DFT results

* CaLu2O4 in P2/m, monoclinic: r2SCANh calculated direct gap E_g^dir 4.24 eV, theoretical density 7.21 g cm⁻³ [experiment: CaLu2O4 (CaFe2O4 type, Pnma): density 8.09 g/cm³ (single crystal, X-ray diffraction)]
* melilite-type Ba2MnSi2O7: r²SCAN ΔH_f -3.04 eV atom⁻¹